First-principles data

Within HSE06, BaMnNiAs2 (I-4m2) (spins parallel) is found to have a calculated band gap of 0.00 eV.
orthorhombic PbMg2Se2Te (Immm) (uniaxial strain ∥ [001]: +1.5%) was studied in B3PW91, where its calculated band gap equals 1.45 eV.